gaseous AcOnBu, name: butyl acetate
functional: binary-encounter-Bethe (BEB) theory on G0W0 levels//ωB97X-D3(BJ)
remark: not checked against measurements
electron ionization (EI) cross-section peak energy: 80 eV

gaseous SiEt3Cl, name: chlorotriethylsilane
functional: binary-encounter-Bethe (BEB) theory on G0W0 levels//ωB97X-D3(BJ)
remark: not checked against measurements
electron ionization (EI) cross-section peak energy: 70 eV

gaseous SeCl2, name: selenium dichloride
functional: binary-encounter-Bethe (BEB) theory on G0W0 levels//ωB97X-D3(BJ)
remark: not checked against measurements
electron ionization (EI) cross-section peak energy: 64 eV

gaseous Ge(O)H2, name: dihydridooxogermanium
functional: binary-encounter-Bethe (BEB) theory on G0W0 levels//ωB97X-D3(BJ)
remark: not checked against measurements
electron ionization (EI) cross-section peak energy: 72 eV

gaseous InCl(OMe), name: chloro(methoxo)indium
functional: binary-encounter-Bethe (BEB) theory on G0W0 levels//ωB97X-D3(BJ)
remark: not checked against measurements
electron ionization (EI) cross-section peak energy: 76 eV

gaseous SiH3Me, name: methylsilane
functional: binary-encounter-Bethe (BEB) theory on G0W0 levels//ωB97X-D3(BJ)
remark: not checked against measurements
electron ionization (EI) cross-section peak energy: 65 eV

gaseous GaBr3, name: gallium tribromide
functional: binary-encounter-Bethe (BEB) theory on G0W0 levels//ωB97X-D3(BJ)
remark: not checked against measurements
electron ionization (EI) cross-section peak energy: 64 eV

gaseous Zn(dmp)2, name: bis(3-dimethylaminopropyl)zinc
functional: binary-encounter-Bethe (BEB) theory on Hartree-Fock orbitals with an ωB97M-V threshold
remark: not checked against measurements
electron ionization (EI) cross-section peak energy: 78 eV